{"compound": "zinc-blende InP", "space_group": "F-43m", "system": "Cd on In's site next to a vacancy of P, charge +2", "method": "r2SCAN", "remark": "such values missed their lab check, which had only other elements; one k-point can split like atoms by about 0.3 eV", "initial-state E_B(defective) − E_B(pristine) for P 2p, averaged over 3 atoms 3.1 Å from the defect center [eV]": 0.22, "initial-state E_B(defective) − E_B(pristine) for In 3d, averaged over 3 atoms 3.9 Å from the defect center [eV]": 1.12, "initial-state E_B(defective) − E_B(pristine) for In 3d, averaged over 3 atoms 4.3 Å from the defect center [eV]": 0.33, "initial-state E_B(defective) − E_B(pristine) for P 2p, averaged over 2 atoms 4.5 Å from the defect center [eV]": 0.63, "initial-state E_B(defective) − E_B(pristine) for In 3d, averaged over 3 atoms 5.1 Å from the defect center [eV]": 0.26, "initial-state E_B(defective) − E_B(pristine) for P 2p, averaged over 3 atoms 5.5 Å from the defect center [eV]": 0.67}
{"compound": "zinc-blende GaP", "space_group": "F-43m", "system": "Li on Ga's site, charge -2", "method": "r2SCAN", "remark": "such values missed their lab check, which had only other elements; one k-point can split like atoms by about 0.3 eV", "initial-state E_B(defective) − E_B(pristine) for P 2p, averaged over 4 atoms 2.3 Å from the defect center [eV]": -1.40, "initial-state E_B(defective) − E_B(pristine) for Ga 2p, averaged over 11 atoms 3.8 Å from the defect center [eV]": -0.69}